DFT results

1. TlIn5S6 [P21/m]: r²SCAN+rVV10 bulk modulus 41 GPa
2. NbMoIr6 [P-6m2]: r2SCAN meta-GGA bulk modulus 351 GPa
3. LaRh2GaSi [I4mm]: r2SCAN meta-GGA bulk modulus 122 GPa
4. SrAg2TiF8 [P2/m]: r2SCAN meta-GGA bulk modulus 43 GPa
5. NiMn2SnO6 [P1]: r²SCAN+U bulk modulus 181 GPa
6. YScAgAu [P4mm]: r2SCAN meta-GGA bulk modulus 91 GPa
7. Sc2TiSnC [P4/mmm]: r2SCAN meta-GGA bulk modulus 116 GPa
8. HfGaAl [Imma]: r2SCAN meta-GGA bulk modulus 128 GPa
9. LaW2B6 [Immm]: r2SCAN meta-GGA bulk modulus 250 GPa
10. Ca2MgGa3 [Cm]: r2SCAN meta-GGA bulk modulus 48 GPa
11. ZnAs [Cm]: r2SCAN meta-GGA bulk modulus 64 GPa
12. Zr6AuBi2 [P-62m]: r2SCAN meta-GGA bulk modulus 114 GPa
13. Fe2CoAl [Immm]: r2SCAN meta-GGA bulk modulus 158 GPa
14. La2Pd4GeP3 [P-4m2]: r2SCAN meta-GGA bulk modulus 127 GPa
15. Pd3Te [I-4]: r2SCAN meta-GGA bulk modulus 135 GPa
16. antiperovskite Sc3AlC [Pm-3m]: r2SCAN meta-GGA bulk modulus 106 GPa
17. DyOsB2 [Pnma]: r2SCAN meta-GGA bulk modulus 219 GPa
18. Sr2InAlO5 [Cmc21]: r2SCAN meta-GGA bulk modulus 82 GPa
19. RbTaI6 [F-43m]: r²SCAN+rVV10 bulk modulus 12 GPa
20. CuAg6 [I4/mmm]: r2SCAN meta-GGA bulk modulus 109 GPa
21. Ca3RhC4 [C2/m]: r2SCAN meta-GGA bulk modulus 73 GPa
22. SrLaZn4 [Imm2]: r2SCAN meta-GGA bulk modulus 42 GPa
23. Gd2B5 [P21/c]: r2SCAN meta-GGA bulk modulus 127 GPa
24. RhAg4Zn5 [P4/mmm]: r2SCAN meta-GGA bulk modulus 117 GPa
25. Hf2Au2In [P42/mnm]: r2SCAN meta-GGA bulk modulus 146 GPa
26. CuMnSbS4 [Imma]: r2SCAN meta-GGA bulk modulus 76 GPa
27. CsFe(HPO4)F2 [C2221]: r²SCAN+U bulk modulus 50 GPa
28. BaPt2In5 [Immm]: r2SCAN meta-GGA bulk modulus 68 GPa
29. Li2WO4 [R-3]: r2SCAN meta-GGA bulk modulus 47 GPa
30. YSc2Zn9 [R-3m]: r2SCAN meta-GGA bulk modulus 92 GPa
31. C26H32N2NiO2S4 [P-1]: r²SCAN+rVV10 bulk modulus 12 GPa
32. Y2Ni3Zn [P63/mmc]: r2SCAN meta-GGA bulk modulus 112 GPa